amorphous form of InGaZnO4, O atom (bonded to 1 In, 1 Ga and 1 Zn; 3.63 Å from the defect) at interstitial H (charge -1; as H on metal; nearest metals Zn at 1.7 Å, Ga at 1.8 Å, Zn at 2.7 Å, Ga at 2.9 Å and Zn at 3.0 Å)
functional: DFT (r2SCAN)
remark: such values missed their lab check; a learned potential made the glass; usually not the lowest form at this charge; the sign means little, as η is near 1
NQCC C_Q for ¹⁷O: 5.41 MHz
η_Q: 0.99